Computed values

hydroxyl-covered monoclinic HfO₂(1̄11) with OH densities of 2.3 nm⁻² (terminal) and 2.3 nm⁻² (bridging), Cl atom (in Cl3HMoO; bonded to Mo) of the adsorbed product of the step O-MoCl4* + H2O → O-MoCl3(OH)* + HCl (earlier: MoCl5 binds at O-H and loses Cl as HCl), adsorbate coverage of 0.76 per nm² | r²SCAN+rVV10 (remark: the product may have lower forms) | interatomic distance between bonded Cl and Mo atoms 2.31 Å | vertical offset Δz from the highest non-H atom of the pre-adsorption surface 3.1 Å
bare Ir(111), Cl atom (in Cl2MoO; bonded to Mo, and to Ir of the surface) of the adsorbed product of the step MoO2Cl2 → MoOCl2* + O*, coverage 0.98 per nm² | r²SCAN+rVV10 (remark: the product may have lower forms) | interatomic distance between bonded Cl and Mo atoms 2.34 Å | Cl–Ir bond length to the surface 2.50 Å | vertical offset Δz from the highest non-H atom of the pre-adsorption surface 2.6 Å
adsorbate-free CoSi₂(111) cut to expose an intact Si-Co-Si sandwich layer, Cl atom (in Cl2MoO; bonded to Mo, and to Si of the surface) of reacted MoOCl4 (split into Cl2MoO (on Co and Si), Cl (on Si) and Cl (on Co and Si)), adsorbate coverage of 0.91 per nm² | r²SCAN+rVV10 (remark: other products may be lower) | interatomic distance between bonded Cl and Mo atoms 2.76 Å | Cl–Si bond length to the surface 2.17 Å | vertical offset Δz from the highest non-H atom of the pre-adsorption surface 2.2 Å